We ran PBE0-D3(BJ)//ωB97X-D3(BJ) on the gas-phase ion-pair formation e⁻ + WOCl4(OMe2) → WCl4(OMe2)⁺ + O⁻ + e⁻ (remark: not checked against measurements) and found that its thermochemical threshold energy at 0 K is 11.83 eV.

We ran ωB97M-V/C-PCM//B3LYP-D4 on the reaction H2O2 + Ge(OH)(GeH3)2(SiH3) → H2O + Ge(OH)(GeH3)2(OSiH3) in aqueous solution (undissociated species, c = 1 mol/L, pure H2O as implicit solvent only) (remark: checked against only a few measurements) and found that its Gibbs energy of reaction at 25 °C is -442.0 kJ/mol.

We ran HSE06 on r2SCAN geometries on an O atom (of a hydroxyl; neighbours Ga at 1.89 Å (which has 4 O), In at 2.31 Å (4 O); H at 0.975 Å; 0.97 Å from the defect) at interstitial H (charge -1; as a hydroxyl; nearest metals Ga at 2.5 Å, In at 2.8 Å, Zn at 3.1 Å, Ga at 3.2 Å and Zn at 5.4 Å) in low-density non-crystalline InGaZnO4 (mass density 5.24 g/cm³) (remark: such values missed their lab check; a learned potential made the glass; it may ionize in a larger cell; metals trap two of the electrons, and in HSE06 such forms are almost never as stable as charge +1; includes a lasting rearrangement of the glass) and found that its quadrupole coupling C_Q of ¹⁷O is -6.54 MHz and its field-gradient asymmetry η is 0.69.

When an intermediate complex in the ligand exchange TiF4 + Al(CH3)2Cl → TiClF3 + Al(CH3)2F in the gas phase (singlet spin state, old bonds retained alongside the new) is calculated with ωB97X-D3(BJ), the entropy at 298 K and 1 bar relative to the separated reactants is -165.6 J/(mol K) and the total Hirshfeld charge on the first reactant's atoms is -0.09 e.

When the etch step (*O)3SiF + CH3F(g) → (*O)2SiF2 + *OCH3 (CH3F breaking the Si-O back bond) on OH-terminated SiO2(101) (α-cristobalite, single silanols, 4.9 OH nm⁻²) (1.63 nm² surface cell) is calculated with transition-state theory on HSE06-D3(BJ)//r2SCAN+rVV10 with a ωB97M-V cluster correction (remark: r2SCAN+rVV10 missed its lab check on barriers), the log10 of the rate of crossing the barrier in s⁻¹ (from the gas at 1 Torr, per free site, 25 °C) is -41.0, the log10 of the rate of crossing the barrier in s⁻¹ (from the gas at 1 Torr, per free site, 250 °C) is -22.5, the log10 of the rate of crossing the barrier in s⁻¹ (from the gas at 1 Torr, per free site, 600 °C) is -12.4, the log10 of the rate constant of crossing the barrier in s⁻¹ (from the adsorbed state, 25 °C) is -37.1, the log10 of the rate constant of crossing the barrier in s⁻¹ (from the adsorbed state, 250 °C) is -16.2 and the log10 of the rate constant of crossing the barrier in s⁻¹ (from the adsorbed state, 600 °C) is -5.0.

When AlN (wurtzite), Sc content 33.3% of cation sites ((0001)-oriented film at +1% biaxial strain, single Al32Sc16N48 special quasirandom structure, monodomain) is calculated with DFT (PBEsol) (remark: not checked against measurements), the piezoelectric constant e33 is 3.13 C/m², the piezoelectric constant e31 is -0.78 C/m², the piezoelectric constant e15 is -0.18 C/m² and the piezoelectric constant e31,f of a clamped film is -3.36 C/m².

When KB6 (Pm-3m) (geometry optimized at the r²SCAN level) is calculated with r2SCAN + Boltzmann transport with a constant mean free path (remark: this method missed its lab check), the apparent carrier density from the size of the mean Hall coefficient at 295 K is 1.78 ×10²² cm⁻³ and the Hall mobility at 295 K per nm of mean free path is 2.00 cm²/(V s).

We ran r2SCAN+rVV10//rev-vdW-DF2 on the Langmuir–Hinshelwood step RhCl(PF3)2* + Al(CH3)2* → Al(CH3)2Cl* + Rh(PF3)2* on Rh(211) (remark: this method puts whole depositions too far uphill; a bond is so stretched that an adsorbate may be little more than its pieces; the slab's lower magnetic state isn't used) and found that its reaction energy (each species adsorbed separately) is 0.12 eV.